## lanthanum antimonide (10-11) surface [P-6m2]
DFT-r2SCAN results
surface formation energy: 0.77 J m-2

## Ir3In3Ge4 [Im-3m], (211) surface
DFT-r2SCAN results
surface formation energy: 1.10 J m-2

## Nb3CuB3 [Cmcm], (021) surface
DFT-r2SCAN results
surface formation energy: 3.24 J m-2

## ZrNb3O6 (0001) surface [P6322]
DFT-r2SCAN results
surface formation energy: 1.32 J m-2

## TmLuO3 (0001) surface [R-3]
r2SCAN+rVV10 results
surface formation energy: 2.00 J m-2

## inverse Heusler Fe2CoGa (210) surface
DFT-r2SCAN results
surface formation energy: 2.10 J m-2

## Mg5Hf9N14 (10-1) surface [C2/m]
DFT-r2SCAN results
surface formation energy: 1.47 J m-2

## Ta2BeB2 (201) surface [P4/mbm]
DFT-r2SCAN results
surface formation energy: 2.64 J m-2

## Li2Zn2InGa5As8 (118) surface [Pmm2]
DFT-PBEsol results
surface formation energy: 0.62 J m-2

## LuTiTaO6 [P21/c], (11-1) surface
DFT-r2SCAN results
surface formation energy: 1.30 J m-2

## La2SnTe [P4/mmm], (001) surface
DFT-r2SCAN results
surface formation energy: 0.57 J m-2

## Cs2MgTiTe4 (110) surface [C2/c]
r2SCAN+rVV10 results
surface formation energy: 0.28 J m-2

## ZnAu2SiTe4 (103) surface [I-4]
DFT-r2SCAN results
surface formation energy: 0.25 J m-2

## TmSiO (0001) surface [R-3m]
DFT-r2SCAN results
surface formation energy: 1.10 J m-2

## SmNiBN (111) surface [P4/nmm], spin polarization neglected
DFT-r2SCAN results
surface formation energy: 1.42 J m-2

## TiNb2 [Fmmm], (111) surface
r2SCAN+rVV10 results
surface formation energy: 2.55 J m-2

## Hf3ZrN4 [P63/mmc], (10-12) surface
DFT-r2SCAN results
surface formation energy: 2.09 J m-2

## Cs2Hf2Ge3Ta2O16 [Cmm2], (001) surface
DFT-r2SCAN results
remark: may be polar
surface formation energy: 0.96 J m-2

## BiScO3 [R3c], (10-10) surface
DFT-r2SCAN results
surface formation energy: 1.02 J m-2

## Dy3ZrNi4B16 (111) surface [I-4m2], spin polarization neglected
DFT-r2SCAN results
surface formation energy: 1.94 J m-2

## L12 PdCu3 (111) surface [Pm-3m]
DFT-PBEsol results
surface formation energy: 1.62 J m-2

## VW2Si6 (109) surface [I4/mmm]
DFT-r2SCAN results
surface formation energy: 2.44 J m-2

## PdAgAu (114) surface [I41/amd]
DFT-r2SCAN results
surface formation energy: 1.22 J m-2

## PtS [P6222], (10-12) surface
DFT-r2SCAN results
surface formation energy: 0.63 J m-2